Simulation summary

We ran hybrid DFT (HSE06) on interstitial H complexed with substitutional S (H<sub>i</sub>–S<sub>Si</sub>) in c-silicon (charge 0, spin 1/2, about C3v symmetry, nucleus: Si with 4 Si at 2.36 to 2.37 Å, 5.91 Å from the atom with the most spin, mean of 6 alike) (remark: the cell is far too small for this state; the isotropic part lacks core polarization) and found that its smallest-magnitude principal value of the ²⁹Si hyperfine tensor is -15.9 MHz, its intermediate-magnitude principal value of the ²⁹Si hyperfine tensor is -16.3 MHz and its silicon-29 hyperfine interaction along the principal axis of strongest coupling is -17.8 MHz.